First-principles data

formula, space group, system, theory, result
tetragonal Ti3Au5, P4/mmm, -, r2SCAN, reflectance at 589 nm 48.61 %; refractive index at 589 nm 3.397; extinction coefficient at 589 nm 2.666; refractive index at 193 nm 1.418; extinction coefficient at 193 nm 2.646
orthorhombic Fe2LaO, Imma, -, SOGGA11, density of states within about 0.2 eV of the Fermi level 0.586 states/eV per atom; spin polarisation near the Fermi level -32.02 %; largest spin moment on one atom 0.764 μB
tetragonal Pd4CoNi4, I4/mmm, -, SevenNet-0 (machine-learned potential), volume 13.0 Å³ per atom
rhombohedral ordered MnClBr0.5I0.5, R3m, +1% uniaxial strain parallel to [0001], HSE06, net moment 1.67 μB per atom